Simulation summary

Crystal  Space group  System  Functional  Remark  Result
GaInN3Sc  C2/m  neutral Sc vacancy (V_Sc), 24-atom cell  DFT-LDA  doubtful: the moment doesn't fit the electron count, so bands are partly filled on this k-mesh  net spin moment of the cell 0.548 μB; largest spin moment on one atom 0.207 μB
ClF2GeK  P2_1/m  neutral F vacancy (V_F), 40-atom cell  r²SCAN  -  net spin moment of the cell 1 μB; largest spin moment on one atom 0.119 μB
BaLaAuTe3  Cmcm  neutral La-on-Au antisite, 36-atom cell  r²SCAN  doubtful: the moment doesn't fit the electron count, so bands are partly filled on this k-mesh  net spin moment of the cell 1.5 μB; largest spin moment on one atom 0.384 μB
IrO4Rb4  C2/m  neutral Rb vacancy (V_Rb) (4-fold site), 36-atom cell  DFT-LDA  -  net spin moment of the cell 11 μB; largest spin moment on one atom 1.470 μB
brownmillerite Al2Ca2O5  -  P replacing O (P_O) (site 3 of 3), 1 in 20  GGA-PBEsol  -  net spin moment of the cell 1 μB; largest spin moment on one atom 0.354 μB
Ga4P2AsSb  P2221  Sn substituting for As, 1 in 4  GGA-PBEsol  doubtful  net spin moment of the cell 0.155 μB; largest spin moment on one atom 0.023 μB
fluorite-type AmO2  -  N replacing O (N_O), 1 in 16  GGA-PBEsol  -  net spin moment of the cell 39 μB; largest spin moment on one atom 4.704 μB
Ba3BiO9Rh2  P-3m1  neutral C interstitial (C_i), 30-atom cell  r²SCAN  -  net spin moment of the cell 2 μB; largest spin moment on one atom 0.617 μB
Cd3Se2Te  Fdd2  neutral Cd vacancy (V_Cd) (site 3 of 3), 24-atom cell  DFT-LDA  doubtful  net spin moment of the cell 0.324 μB; largest spin moment on one atom 0.113 μB
MgS3Zn2  P6_3mc  Cl replacing S (Cl_S) (next to 3 Mg and 1 Zn), 16.7% Cl  r2SCAN+rVV10  doubtful: the moment doesn't fit the electron count, so bands are partly filled on this k-mesh  net spin moment of the cell 0.714 μB; largest spin moment on one atom 0.116 μB
MnCO3  P2/c  B substituting for C, 1 in 6  GGA-PBEsol  not the ground state  net spin moment of the cell 29 μB; largest spin moment on one atom 4.248 μB
Sr2MnCu3Ge4  C222  Ta substituting for Sr, 1 in 6  GGA-PBEsol  doubtful  net spin moment of the cell 8.627 μB